Calculated properties

1. titanium copper germanide TiCu$_{2}$Ge [#123], neutral C$_{i}$ defect, 32-atom supercell: HSE06 DOS near E$_{F}$ (about ±0.4 eV) 0.337 states/eV per atom
2. lead dioxide (PbO$_{2}$) [#62]: rVV10 (remark: doubtful: the average over energy may be far from the value at the Fermi level itself, and can even change the other way) DOS near E$_{F}$ (about ±0.4 eV) 0.553 states/eV per atom
3. intermetallic PtPd$_{2}$Au [#12], In$_{Au}$ defect, 1 out of 9: HSE06 DOS near E$_{F}$ (about ±0.4 eV) 0.819 states/eV per atom
4. TiMo$_{3}$Se$_{7}$Te [#1], S$_{Se}$ defect (site 3 of 7), 1 out of 14: vdW-DF-cx DOS near E$_{F}$ (about ±0.4 eV) 0.382 states/eV per atom
5. SrRu2GeP [I4mm], Fe substituting for Ru, 1 in 10: optPBE-vdW DOS near E$_{F}$ (about ±0.4 eV) 0.490 states/eV per atom
6. tricopper silicide (Cu$_{3}$Si) [#12], neutral V$_{Cu}$ defect (site 2 of 3), 32-atom supercell: r2SCAN DOS near E$_{F}$ (about ±0.4 eV) 0.298 states/eV per atom
7. copper gold oxide CuAuO$_{2}$ [#98], Pb$_{Au}$ defect, 1 out of 8: PBEsol DOS near E$_{F}$ (about ±0.4 eV) 0.443 states/eV per atom
8. intermetallic Fe$_{4}$PtPd$_{2}$Ni$_{3}$ [#99], Cr$_{Fe}$ defect (site 4 of 4), 25% Cr doping: PBEsol DOS near E$_{F}$ (about ±0.4 eV) 0.986 states/eV per atom, spin polarisation in the vicinity of the Fermi level -21.77 %, total spin magnetic moment of the cell 9.979 μB, maximum atom-resolved spin moment 2.799 μB
9. intermetallic Sc$_{4}$RuCo [#97], neutral Sc$_{Co}$ defect, 24-atom supercell: AM05 DOS near E$_{F}$ (about ±0.4 eV) 1.130 states/eV per atom
10. intermetallic MnAu$_{5}$Cu [#123]: HSE06 DOS near E$_{F}$ (about ±0.4 eV) 0.202 states/eV per atom, maximum atom-resolved spin moment 4.614 μB
11. intermetallic RuRh$_{3}$ [#221]: HSEsol DOS near E$_{F}$ (about ±0.4 eV) 0.925 states/eV per atom
12. L12 TiRh$_{3}$: SG4 DOS near E$_{F}$ (about ±0.4 eV) 0.893 states/eV per atom